Calculated properties

Calculations on the (010) facet of VCr5 (Cmmm) (12.0 Å thick film) with rev-vdW-DF2 yield a density of states within about 0.2 eV of the Fermi energy of 0.832 states/eV per atom.
Calculations on the point defect Sn_Ge (next to 3 Hf and 6 Ru) in HfRuGe (Cc) (on 1 of 12 sublattice sites) with BEEF-vdW yield a density of states within about 0.4 eV of the Fermi energy of 0.393 states/eV per atom.
Calculations on Sn substituting for Al (8-fold site) in ScCu4ZnAl2 (P4/mmm) (1 in 8) with LDA (VWN) yield a density of states within about 0.4 eV of the Fermi energy of 0.387 states/eV per atom.
Calculations on CsVAsPS7 (P1) with PET-OMat-S (machine-learned potential) yield a G_Hill of 6.57 GPa, an E_VRH of 16.35 GPa, a largest normal-mode wavenumber at the simulation cell's Brillouin-zone center of 558.6 cm-1, an enthalpy of mixing ΔH_mix from the C2 end members CsVP2S7 and CsVAs2S7 of -2.097 meV/atom, a νH of 0.245 and a polycrystalline P-wave velocity of 2.669 km s⁻¹.
With SOGGA, we obtain for the (100) facet of bismuth oxysulfide (Pnnm) (5.7 Å thick film) a computed Eg^dir of 1.542 eV.
Calculations on the (10-10) facet of Zr2Ni4ZnAl (P-3m1) (10.5 Å thick film) with DFT-LDA (remark: doubtful: it includes the strain energy of another functional's geometry) yield an E_surf of 2.7 J/m².
With HSE06 hybrid DFT, we obtain for CsHgBrCl2 (P2_1/m) (remark: doubtful: it relaxed to a cell whose proportions differ from the given one's by over 8%) a computed bandgap of 4.0 eV.
Calculations on MgPb5Cu4In4 (C2/m) with BEEF-vdW (remark: doubtful: it includes the strain energy of another functional's geometry) yield an enthalpy of mixing ΔH_mix from the Cmmm end members Mg3Cu2In2 and Pb3Cu2In2 of -1.593 meV/atom.
With r2SCAN+rVV10, we obtain for Sr2Fe2OSe2F2 (I4/mmm) (remark: doubtful: the run may have ended in a false, metastable or unconverged electronic or spin state) a density of states within about 0.4 eV of the Fermi energy of 0.222 states/eV per atom and a spin polarisation near the Fermi level of -93.02 %.
Calculations on the (100) surface of IrRh2Co4 (C2/m) (12.7 Å film) with r2SCAN meta-GGA (remark: doubtful: it includes the strain energy of another functional's geometry) yield an E_surf of 2.3 J/m².
Calculations on a two-dimensional (2D) nanosheet of tungsten diselenide with DFT-LDA yield an EA of 3.9 eV.
With DFT-LDA, we obtain for a sheet of WMoS4 (Pc) (1 layer) a valence band maximum below the vacuum level of 6.1 eV.
Calculations on ScAlN2 (Pmm2) with HSE06 hybrid DFT yield a computed maximum gap around the Fermi energy of 1.940 eV and a computed gap between the highest occupied and lowest unoccupied levels of 1.940 eV.
Calculations on a two-dimensional (2D) nanosheet of InGaSe2 (Pmm2) (thickness 1 layer) with vdW-DF2 yield a valence band maximum below the vacuum level of 6.2 eV.
With r2SCAN meta-GGA, we obtain for Hf3MoC2N2 (C2) a lattice parameter a of 6.369 Å, a b of 9.136 Å, a c lattice constant of 4.463 Å, a density of 12.25 g cm⁻³, a ⟨dNN⟩ of 2.207 Å and an average distance between Hf and its 6 nearest neighbours of 2.257 Å.
With r2SCAN meta-GGA, we obtain for the neutral point defect Vac_Gd in KGdS2 (R-3m) (supercell size: 28 atoms) (remark: doubtful: the run may have ended in a false, metastable or unconverged electronic or spin state) a total magnetic moment per cell of 44.85 Bohr magnetons.
Calculations on the point defect Cd_Mg in CaMg2Y3 (P4/mmm) (on 1 of 8 sublattice sites) with DFT (PBEsol) yield a substitution energy of -0.5 eV.
With r2SCAN meta-GGA, we obtain for the point defect Ca_Fe (site 1 of 2) in iron(II,III) oxide (Amm2) (on 1 of 18 sublattice sites) (remark: doubtful: the cells may differ in a second way, such as a distortion that only some of them made, so their differences needn't come from the stated change) a density of states within about 0.4 eV of the Fermi energy of 0.261 states/eV per atom.
With DFT (PBEsol), we obtain for the (11-20) facet of CaCuSb (P6_3/mmc) (8.8 Å thick film) an EA of 3.2 eV.
Calculations on Sr2MgZn (Fm-3m) with SevenNet-0 (machine-learned potential) yield a B0 of 20 GPa.
Calculations on the (110) surface of K2GeF6 (Fm-3m) (11.6 Å film) with WC (remark: doubtful: it includes the strain energy of another functional's geometry) yield an E_surf of 0.2 J/m².
With r2SCAN+D4, we obtain for InGaS2 (P6_3mc) a directionally averaged hole effective mass (harmonic mean) of 0.408 m₀.
With MS0, we obtain for the (100) facet of Ir3Pt (I4/mmm) (7.7 Å thick film) an E_vac − EF of 5.8 eV.
With DFT (PBEsol), we obtain for the (001) facet of ZrVSe4 (P2_1) (13.1 Å thick film) an E_vac − EF of 4.5 eV.